Simulation summary

Task: estimate the RPBE//rev-vdW-DF2 result for SiF2(CH3)2 on Pt(111) (remark: the same calculation in rev-vdW-DF2 missed its lab check).
Answer: adsorption energy, with more negative values meaning stronger binding 0.24 eV and formation energy (gas-phase reference states: CH4, SiH4, HF, H2) -1.62 eV

Task: estimate the optB88-vdW//rev-vdW-DF2 result for TiCl4 on H-precovered (8.8 nm⁻²) Al-terminated γ-TiAl(110) (cell cross-section 1.37 nm^2) (remark: the same calculation in rev-vdW-DF2 missed its lab check on clean surfaces).
Answer: adsorption energy, with more negative values meaning stronger binding -2.56 eV and adsorption energy penalty vs. the clean surface (positive = weaker binding) -0.07 eV